DFT results

- beta-Si3N4 [P63/m], Tc on Si's site, charge +1, spin 1, about Cs symmetry, nucleus: Si with 4 N at 1.71 to 1.75 Å, 3.13 Å from the atom with the most spin: DD-PBE0 on HSE06 geometries (remark: the isotropic part lacks core polarization) ²⁹Si isotropic hyperfine coupling constant -6.71 MHz, ²⁹Si anisotropic hyperfine parameter b (with A∥ = a + 2b) -1.11 MHz
- 4H-silicon carbide, Al_Si–B_C center, 4H polytype, charge +1, spin 1/2, on the hexagonal site of Si and the quasi-cubic site of C, about Cs symmetry, nucleus: Si with 4 C at 1.88 to 1.89 Å, 4.74 Å from the atom with the most spin, mean of 2 alike: DD-PBE0 on HSE06 geometries (remark: this charge is never the stable one; probably depends on the cell's size; rough, as it's sensitive to the k-mesh; the isotropic part lacks core polarization) ²⁹Si isotropic hyperfine coupling constant 9.25 MHz, ²⁹Si anisotropic hyperfine parameter b (with A∥ = a + 2b) -1.93 MHz
- silicon, Ga_Si–Cr_i center, charge +1, spin 2, about Cs symmetry, nucleus: Si with 4 Si at 2.33 to 2.42 Å and 1 Cr at 2.52 Å, 2.52 Å from the atom with the most spin, mean of 2 alike: PBEsol on HSE06 geometries (remark: the isotropic part lacks core polarization) ²⁹Si isotropic hyperfine coupling constant 5.23 MHz, ²⁹Si anisotropic hyperfine parameter b (with A∥ = a + 2b) 1.26 MHz
- α-quartz silica [P3_221], S_O–O_i center, charge +1, spin 1/2, about C1 symmetry, nucleus: Si with 4 O at 1.58 to 1.69 Å, 2.82 Å from the atom with the most spin: r2SCAN on HSE06 geometries (remark: the isotropic part lacks core polarization) ²⁹Si isotropic hyperfine coupling constant 5.17 MHz, ²⁹Si anisotropic hyperfine parameter b (with A∥ = a + 2b) -0.92 MHz
- sinoite (disilicon dinitride oxide), Cr_Si defect, charge +1, spin 1/2, about C1 symmetry, nucleus: Si with 1 O at 1.61 Å and 3 N at 1.71 to 1.75 Å, 3.12 Å from the atom with the most spin: DD-PBE0 on HSE06 geometries (remark: the isotropic part lacks core polarization) ²⁹Si isotropic hyperfine coupling constant -21.3 MHz, ²⁹Si anisotropic hyperfine parameter b (with A∥ = a + 2b) -1.69 MHz
- tetragonal hafnium silicate [I4_1/amd], Al_Si–Si_Hf center, charge 0, spin 1/2, about C1 symmetry, nucleus: Si with 6 O at 1.78 to 1.93 Å and 1 Si at 2.62 Å, part of the defect, 1.78 Å from the atom with the most spin: DD-PBE0 on HSE06 geometries (remark: a lower, rearranged state exists; the isotropic part lacks core polarization) ²⁹Si isotropic hyperfine coupling constant 20.7 MHz, ²⁹Si anisotropic hyperfine parameter b (with A∥ = a + 2b) -0.40 MHz